[r²SCAN] Ca1 Nb2 S6 (P-1): ρ = 3.31 g cm⁻³, ΔE vs. competing phases = 92 meV/atom, cohesive energy of the solid = 4.91 eV atom⁻¹
[r²SCAN] Mn11 Nb4 V3 (11-22) surface (P-3m1): γ_surf = 2.20 J m-2